{"compound": "GaAlSbAs", "space_group": "I212121", "method": "optB88-vdW", "electron effective mass [mₑ]": 0.04}
{"compound": "PbSi3CGe3", "space_group": "Cm", "system": "(010) surface, 11.5 Å film", "method": "LDA", "remark": "doubtful: it includes the strain energy of another functional's geometry", "specific surface energy [J m-2]": 0.9}
{"compound": "orthorhombic Li₂TaNbO₆", "space_group": "No. 38", "system": "(010) surface, slab thickness = 9.8 Å", "method": "PBE", "remark": "doubtful: it includes the strain energy of another functional's geometry", "specific surface energy [J m-2]": 0.2}
{"compound": "Sc2Ge2Se2S3", "space_group": "P3m1", "method": "rVV10", "electron effective mass [mₑ]": 0.31}
{"compound": "orthorhombic Ga₂AlN₃", "space_group": "No. 44", "system": "(010) surface, slab thickness = 9.5 Å", "method": "PET-OMat-S (machine-learned potential)", "specific surface energy [J m-2]": 1.8}
{"compound": "FeB-type TiSi", "space_group": "Pnma", "system": "(100) surface, 6.5 Å film", "method": "PBE", "work function Φ [eV]": 3.0}
{"compound": "orthorhombic titanium", "space_group": "No. 63", "method": "PBE", "density of electronic states g(E) within roughly 0.4 eV on either side of the Fermi level [states/eV per atom]": 1.186}
{"compound": "hexagonal Pb₃Sn", "space_group": "No. 194", "system": "(0001) surface, slab thickness = 11.3 Å", "method": "r2SCAN", "remark": "doubtful: it includes the strain energy of another functional's geometry", "specific surface energy [J m-2]": 0.3}
{"compound": "CuAu-ordered GaAs₀.₅P₀.₅", "method": "PBE+D3(BJ)", "maximum phonon frequency at Γ (simulation cell) [cm⁻¹]": 353.9, "mixing energy relative to GaAs and GaP in the F-43m structure [meV atom⁻¹]": 7.444}
{"compound": "monoclinic Li₂AlGaO₄", "space_group": "No. 7", "method": "r²SCAN+rVV10", "calculated bandgap [eV]": 4.8}
{"compound": "KNaBiNbO6", "space_group": "F-43m", "method": "PBEsol", "formation energy from the elements [eV per atom]": -1.9}
{"compound": "cubic Na₆S₂O₈FCl", "space_group": "No. 225", "system": "neutral sodium self-interstitial, relative to the pure elements, supercell of 36 atoms", "method": "PBEsol", "energy of formation [eV]": 2.5}
{"compound": "tetragonal In₅AlP₆", "space_group": "No. 115", "method": "PBE", "unit cell dimension a [Å]": 4.155, "c lattice constant [Å]": 17.65}
{"compound": "monoclinic calcium bromide chloride", "space_group": "No. 10", "system": "(110) surface, slab thickness = 10.6 Å", "method": "PBEsol", "E_vac − E_VBM [eV]": 6.9}
{"compound": "trigonal NbMoS₂Se₂", "space_group": "No. 156", "system": "antimony substituting for selenium (next to 3 Mo), 1 of 8 replaced", "method": "LDA", "remark": "doubtful: it includes the strain energy of another functional's geometry", "substitutional energy [eV]": 1.7}
{"compound": "tetragonal Sr₂FeO₃F", "space_group": "No. 129", "system": "nitrogen substituting for oxygen (next to 1 Fe), 8.33% N doping", "method": "PBE", "M_tot per cell [Bohr magnetons]": 15.84, "maximum local spin moment [Bohr magnetons]": 3.588}
{"compound": "Co2FeSi", "space_group": "Fm-3m", "method": "PBEsol", "remark": "doubtful", "density of electronic states g(E) within roughly 0.2 eV on either side of the Fermi level [states/eV per atom]": 0.873, "spin polarisation near the Fermi level [%]": -57.21}
{"compound": "rhombohedral PdNi", "space_group": "No. 166", "system": "(11-20) surface, slab thickness = 4.0 Å", "method": "LDA", "calculated bandgap [eV]": 0.0}
{"compound": "SrPbTiSnO6", "space_group": "R3m", "method": "PBE", "density [g/cm³]": 7.010, "average nearest-neighbour interatomic distance [Å]": 2.130, "unit cell dimension a [Å]": 5.702, "c lattice constant [Å]": 14.07, "average distance from Pb to its 3 nearest neighbors [Å]": 2.664, "average distance from Sr to its 3 nearest neighbors [Å]": 2.791}
{"compound": "cubic ordered Sn₀.₁₂₅Si₀.₃₇₅Ge₀.₅", "space_group": "No. 215", "method": "PBEsol", "atomic volume [Å³/atom]": 23}
{"compound": "trigonal ordered InP₀.₅Sb₀.₅", "space_group": "No. 156", "system": "neutral antimony antisite on the phosphorus site, 36-atom supercell", "method": "PBE", "calculated energy of the lowest unoccupied state relative to the highest occupied state [eV]": 0.000}
{"compound": "NiAs-type chromium monotelluride", "space_group": "No. 194", "system": "(10-10) surface, slab thickness = 7.0 Å", "method": "CHGNet 0.3.0 (machine-learned potential)", "specific surface energy [J m-2]": 0.2}
{"compound": "tetragonal Si₃C", "space_group": "No. 115", "system": "neutral silicon self-interstitial, 32-atom supercell", "method": "PBE", "maximum change in position of a host atom [Å]": 1.075}
{"compound": "ε-Au₃In", "system": "(100) surface, slab thickness = 9.4 Å", "method": "PBEsol", "density of electronic states g(E) within roughly 0.2 eV on either side of the Fermi level [states/eV per atom]": 0.371}